## HfZr5N6 [P-6m2], +2.25% shear strain between [0001] and [1-100]
GGA-PBEsol results
average nearest-neighbor distance: 2.249 angstrom
smallest first-neighbour distance of zirconium: 2.248 angstrom
longest Zr bond length in the first coordination shell: 2.307 angstrom

## strontium tin zirconium oxide (SrSnZr2O6) [Pmm2]
GGA-PBEsol results
calculated direct band gap: 3.057 eV

## B31 NiSi, +0.8% biaxial strain in the (001) plane
GGA-PBEsol results
average DOS within approximately ±0.2 eV of the Fermi level: 0.258 states/eV per atom
E_strained − E_unstrained: 1.413 meV per atom
average in-plane stress (σxx + σyy)/2 (tensile > 0): 2.381 GPa

## gallium aluminum nitride (GaAl2N3) [P3m1], +0.75% biaxial strain in the (10-10) plane
GLLB-SC results
electron band mass: 0.27 m0

## intermetallic La6AlSn [P4/mmm]
GGA-PBEsol results
crystal density: 6.848 g/cm³
average nearest-neighbor distance: 3.459 angstrom
a: 4.915 angstrom
unit-cell parameter c: 9.829 angstrom
mean distance d_avg of the 12 nearest atoms from the Sn site: 3.490 angstrom

## Ag2PbP2O7 [P-1], -3% uniaxial strain along [100], other dimensions held
GGA-PBE results
calculated direct band gap: 2.184 eV

## intermetallic Ni3Cu4 [I4/mmm], at 12 GPa
MACE-MPA-0 (machine-learned potential) results
cell volume per atom: 11 Å³ per atom

## tantalum molybdenum tin sulfide (TaMoSn2S8) [Pmm2], -0.5% biaxial strain in the (010) plane
r²SCAN+D3(BJ) results
cell volume per atom: 21 Å³ per atom